r²SCAN predicts that Rb2Pa(BO3)2 (R-3m) has an absolute local spin moment on Pa including SOC of 0.74 μ_B.